First-principles data

Si: the Si(001) surface with 4 Cl added and 2 Si removed, structure bcd992 was studied in PBEsol, where its total energy change from the initial state equals -0.21 eV. HfO2: monoclinic HfO2 with 1 Si and 2 H added, and 1 Hf and 1 O removed, in charge state −2, structure c757c1 was studied in r2SCAN, where its total energy change from the initial state equals -1.69 eV.